Simulation summary

We ran HSE06 on r2SCAN geometries on an O atom (bonded to 3 In; to 4 In without the defect; 1.98 Å from the defect) at an O vacancy holding two H (charge +2; as one H on metal and a hydroxyl; the missing O was bonded to 3 In and 1 Zn; nearest metals In at 2.0 Å, Zn at 2.1 Å, In at 2.3 Å, In at 2.7 Å and Ga at 3.1 Å) in amorphous oxide with a metal composition of In:Ga:Zn = 4:2:3 (remark: such values missed their lab check; a learned potential made the glass) and found that its quadrupole coupling C_Q of ¹⁷O is -1.52 MHz. When an O atom (bonded to 1 Ga and 2 Zn at 1.82 to 1.94 Å) in amorphous InGaZnO$_4$ with a low mass density of 4.75 g cm⁻³ (defect-free, quenched sample 8) is calculated with DFT-r2SCAN (remark: such values missed their lab check; a learned potential made the glass), the quadrupole coupling C_Q of ¹⁷O is 3.77 MHz and the field-gradient asymmetry η is 0.57. We ran LAK on r2SCAN geometries on an O atom (bonded to 4 Zn; 3.86 Å from the defect) at an O vacancy holding two H (charge 0; as two H on metals; the missing O was bonded to 1 Ga and 2 Zn; nearest metals Zn at 1.8 Å, Zn at 1.9 Å, Ga at 2.4 Å, Zn at 3.3 Å and Ga at 3.3 Å) in amorphous oxide with a metal composition of In:Ga:Zn = 1:1:4 (remark: such values missed their lab check; a learned potential made the glass; the sign means little, as η is near 1) and found that its quadrupole coupling C_Q of ¹⁷O is 2.13 MHz. We ran r2SCAN with semicore states on an O atom (bonded to 1 In, 1 Ga and 2 Zn at 1.79 to 2.41 Å) in amorphous oxide with a metal composition of In:Ga:Zn = 1:3:2 (defect-free, quenched sample 5) (remark: such values missed their lab check; a learned potential made the glass) and found that its quadrupole coupling C_Q of ¹⁷O is -3.42 MHz. We ran HSE06 on r2SCAN geometries on an O atom (neighbours Ga at 1.90 Å (which has 5 O), Ga at 1.99 Å (4 O), In at 2.13 Å (6 O), In at 2.43 Å (6 O); 2.79 Å from the defect) at an O vacancy (charge +2; the missing O was bonded to 1 In and 2 Ga; nearest metals Ga at 2.3 Å, Ga at 2.4 Å, In at 2.4 Å, Ga at 3.1 Å and Ga at 3.1 Å) in amorphous In-Ga oxide (In:Ga = 2:1) (remark: such values missed their lab check; a learned potential made the glass; the structure isn't a minimum in HSE06; includes a lasting rearrangement of the glass) and found that its quadrupole coupling C_Q of ¹⁷O is -3.15 MHz and its field-gradient asymmetry η is 0.42. When an O atom (bonded to 2 Ga and 1 Zn at 1.85 to 1.98 Å) in amorphous oxide of Ga and Zn in the atomic ratio 1:1 (defect-free, quenched sample 1) is calculated with LAK on r2SCAN geometries (remark: such values missed their lab check; a learned potential made the glass), the quadrupole coupling C_Q of ¹⁷O is -4.96 MHz. When an O atom (bonded to 4 In; 3.27 Å from the defect) at an O vacancy (charge 0; the missing O was bonded to 1 In, 2 Ga and 1 Zn; nearest metals Ga at 1.6 Å, In at 1.7 Å, Ga at 2.5 Å, Zn at 2.6 Å and In at 3.8 Å) in amorphous In-Ga-Zn oxide (In:Ga:Zn = 1:2:1) is calculated with LAK on r2SCAN geometries (remark: such values missed their lab check; a learned potential made the glass), the quadrupole coupling C_Q of ¹⁷O is -1.54 MHz. When an O atom (bonded to 4 In at 2.18 to 2.34 Å) in amorphous oxide of In and Ga in the atomic ratio 3:1 (defect-free, quenched sample 1) is calculated with DFT-r2SCAN (remark: such values missed their lab check; a learned potential made the glass), the quadrupole coupling C_Q of ¹⁷O is 2.59 MHz and the field-gradient asymmetry η is 0.55. When an O atom (bonded to 2 Ga and 1 Zn; 2.01 Å from the defect) at interstitial H (charge +1; as a hydroxyl; nearest metals Zn at 2.5 Å, Zn at 2.7 Å, Zn at 2.8 Å, Ga at 2.8 Å and Ga at 3.1 Å) in amorphous Ga-Zn oxide (Ga:Zn = 1:2) is calculated with DFT-r2SCAN (remark: such values missed their lab check; a learned potential made the glass; includes a lasting rearrangement of the glass), the quadrupole coupling C_Q of ¹⁷O is 3.94 MHz and the field-gradient asymmetry η is 0.27. When an O atom (bonded to 2 In and 1 Zn; 2.79 Å from the defect) at an O vacancy (charge +2; the missing O was bonded to 3 In; nearest metals In at 2.1 Å, In at 2.2 Å, In at 2.3 Å, In at 3.2 Å and In at 3.3 Å) in amorphous oxide with a metal composition of In:Ga:Zn = 3:1:1 is calculated with LAK on r2SCAN geometries (remark: such values missed their lab check; a learned potential made the glass), the quadrupole coupling C_Q of ¹⁷O is -5.07 MHz. We ran DFT-r2SCAN on an O atom (bonded to 3 Ga; 4.00 Å from the defect) at interstitial H (charge -1; as H on metal; nearest metals Zn at 1.7 Å, Ga at 1.7 Å, Zn at 3.1 Å, Ga at 3.2 Å and Zn at 3.2 Å) in amorphous oxide of Ga and Zn in the atomic ratio 5:1 (remark: such values missed their lab check; a learned potential made the glass; usually not the lowest form at this charge; includes a lasting rearrangement of the glass) and found that its quadrupole coupling C_Q of ¹⁷O is 5.79 MHz and its field-gradient asymmetry η is 0.26. When an O atom (bonded to 2 Ga and 2 Zn; 2.72 Å from the defect) at an O vacancy holding two H (charge +2; as one H on metal and a hydroxyl; the missing O was bonded to 1 In, 1 Ga and 2 Zn; nearest metals In at 1.8 Å, Zn at 2.0 Å, Zn at 2.2 Å, Ga at 2.4 Å and Zn at 3.6 Å) in amorphous oxide with a metal composition of In:Ga:Zn = 2:1:1 is calculated with DFT-r2SCAN (remark: such values missed their lab check; a learned potential made the glass), the quadrupole coupling C_Q of ¹⁷O is 3.99 MHz and the field-gradient asymmetry η is 0.58. When an O atom (bonded to 3 Ga and 1 Zn; to 2 Ga and 1 Zn without the defect; 2.88 Å from the defect) at an O vacancy holding one H (charge +1; as H on metal; the missing O was bonded to 2 Ga and 1 Zn; nearest metals Ga at 1.8 Å, Zn at 2.0 Å, Ga at 2.5 Å, Zn at 3.1 Å and Ga at 3.3 Å) in amorphous oxide of Ga and Zn in the atomic ratio 2:1 is calculated with LAK on r2SCAN geometries (remark: such values missed their lab check; a learned potential made the glass), the quadrupole coupling C_Q of ¹⁷O is -2.25 MHz. We ran DFT-r2SCAN on an O atom (bonded to 3 In and 1 Zn; 3.68 Å from the defect) at an O vacancy holding two H (charge +2; as one H on metal and a hydroxyl; the missing O was bonded to 3 In and 1 Ga; nearest metals Ga at 1.8 Å, In at 2.3 Å, In at 2.3 Å, In at 2.3 Å and In at 3.5 Å) in amorphous oxide with a metal composition of In:Ga:Zn = 5:1:3 (remark: such values missed their lab check; a learned potential made the glass) and found that its quadrupole coupling C_Q of ¹⁷O is 3.46 MHz and its field-gradient asymmetry η is 0.58. When an O atom (bonded to 2 In and 1 Ga; 2.71 Å from the defect) at interstitial H (charge -1; as H on metal; nearest metals In at 1.8 Å, In at 2.0 Å, Ga at 2.8 Å, In at 3.1 Å and Zn at 3.2 Å) in amorphous oxide with a metal composition of In:Ga:Zn = 2:2:1 is calculated with HSE06 on r2SCAN geometries (remark: such values missed their lab check; a learned potential made the glass; usually not the lowest form at this charge; the sign means little, as η is near 1), the quadrupole coupling C_Q of ¹⁷O is -3.76 MHz. We ran HSE06 on r2SCAN geometries on an O atom (bonded to 3 In; 3.92 Å from the defect) at interstitial H (charge +1; as a hydroxyl; nearest metals Ga at 2.5 Å, In at 2.5 Å, In at 2.5 Å, Zn at 2.7 Å and In at 3.3 Å) in amorphous oxide with a metal composition of In:Ga:Zn = 4:1:1 (remark: such values missed their lab check; a learned potential made the glass) and found that its quadrupole coupling C_Q of ¹⁷O is 5.50 MHz. We ran r2SCAN with semicore states on an O atom (bonded to 1 Ga and 2 Zn at 1.78 to 1.96 Å) in amorphous In-Ga-Zn oxide (In:Ga:Zn = 2:1:2) (defect-free, quenched sample 2) (remark: such values missed their lab check; a learned potential made the glass) and found that its quadrupole coupling C_Q of ¹⁷O is 5.28 MHz. When an O atom (bonded to 2 In and 1 Zn at 1.92 to 2.15 Å) in amorphous In-Zn oxide (In:Zn = 1:3) (defect-free, quenched sample 1) is calculated with r2SCAN with semicore states (remark: such values missed their lab check; a learned potential made the glass), the quadrupole coupling C_Q of ¹⁷O is 3.49 MHz. When an O atom (bonded to 1 In and 2 Ga at 1.87 to 2.11 Å) in amorphous oxide of In and Ga in the atomic ratio 1:5 (defect-free, quenched sample 2) is calculated with r2SCAN with semicore states (remark: such values missed their lab check; a learned potential made the glass), the quadrupole coupling C_Q of ¹⁷O is 5.71 MHz. When an O atom (bonded to 3 In and 1 Ga at 1.92 to 2.32 Å) in amorphous oxide with a metal composition of In:Ga:Zn = 3:2:1 (defect-free, quenched sample 1) is calculated with DFT-r2SCAN (remark: such values missed their lab check; a learned potential made the glass), the quadrupole coupling C_Q of ¹⁷O is -1.73 MHz and the field-gradient asymmetry η is 0.81. We ran r2SCAN with semicore states on an O atom (bonded to 1 Ga and 2 Zn at 1.80 to 1.89 Å) in amorphous oxide with a metal composition of In:Ga:Zn = 3:1:2 (defect-free, quenched sample 6) (remark: such values missed their lab check; a learned potential made the glass) and found that its quadrupole coupling C_Q of ¹⁷O is 4.78 MHz. When an O atom (bonded to 4 In; 3.86 Å from the defect) at interstitial H (charge +1; as a hydroxyl; nearest metals In at 2.5 Å, In at 2.6 Å, In at 2.6 Å, In at 2.9 Å and In at 3.1 Å) in amorphous oxide with a metal composition of In:Ga:Zn = 10:1:1 is calculated with LAK on r2SCAN geometries (remark: such values missed their lab check; a learned potential made the glass), the quadrupole coupling C_Q of ¹⁷O is -2.77 MHz. We ran DFT-r2SCAN on an O atom (bonded to 2 In and 1 Zn; 1.47 Å from the defect) at interstitial H (charge +1; as a hydroxyl; nearest metals Zn at 2.2 Å, Zn at 2.3 Å, In at 2.4 Å, Zn at 2.8 Å and In at 2.9 Å) in amorphous oxide of In and Zn in the atomic ratio 1:1 (remark: such values missed their lab check; a learned potential made the glass) and found that its quadrupole coupling C_Q of ¹⁷O is 3.15 MHz and its field-gradient asymmetry η is 0.76. When an O atom (bonded to 4 Ga; to 3 Ga without the defect; 3.78 Å from the defect) at interstitial H (charge -1; as a hydroxyl; nearest metals Ga at 2.2 Å, Ga at 2.7 Å, Ga at 3.0 Å, Ga at 3.2 Å and Ga at 3.3 Å) in amorphous Ga$_2$O$_3$ is calculated with HSE06 on r2SCAN geometries (remark: such values missed their lab check; a learned potential made the glass; metals trap two of the electrons, and in HSE06 such forms are almost never as stable as charge +1; includes a lasting rearrangement of the glass), the quadrupole coupling C_Q of ¹⁷O is 3.99 MHz. When an O atom (bonded to 1 In, 2 Ga and 1 Zn; 2.87 Å from the defect) at an O vacancy holding one H (charge +1; as H on metal; the missing O was bonded to 1 In, 1 Ga and 1 Zn; nearest metals Ga at 1.8 Å, Zn at 2.0 Å, In at 2.5 Å, Zn at 3.3 Å and In at 3.8 Å) in amorphous oxide with a metal composition of In:Ga:Zn = 5:1:6 is calculated with DFT-r2SCAN (remark: such values missed their lab check; a learned potential made the glass), the quadrupole coupling C_Q of ¹⁷O is 2.84 MHz and the field-gradient asymmetry η is 0.54. We ran DFT-r2SCAN on an O atom (bonded to 1 In and 3 Zn at 1.94 to 2.13 Å) in amorphous In-Ga-Zn oxide (In:Ga:Zn = 1:3:6) (defect-free, quenched sample 1) (remark: such values missed their lab check; a learned potential made the glass) and found that its quadrupole coupling C_Q of ¹⁷O is -1.93 MHz and its field-gradient asymmetry η is 0.56.